{"compound": "Cu4TiTe4", "space_group": "P-43m, #215", "system": "temperature: 300", "method": "Boltzmann equation in the hybrid HSE06", "average lattice thermal conductivity at 300 K from the Boltzmann transport equation (HSE06) [W/m-K]": 3.37, "min. principal κ_L (300 K, BTE, HSE06) [W/m-K]": 3.37, "ratio of largest to smallest principal lattice thermal conductivity at 300 K from the phonon Boltzmann equation at the HSE06 level": 1.00, "mode-averaged relative phonon linewidth ⟨Γ/ω⟩ (HSE06 + BTE, 300 K) [%]": 2.02, "wave-like tunneling fraction of κ_L at 300 K from the Boltzmann transport equation with HSE06 [%]": 2.71}
{"compound": "Cs2IrOCl5", "space_group": "I4mm, #107", "method": "DFT-HSE06", "theoretical bandgap [eV]": 2.69}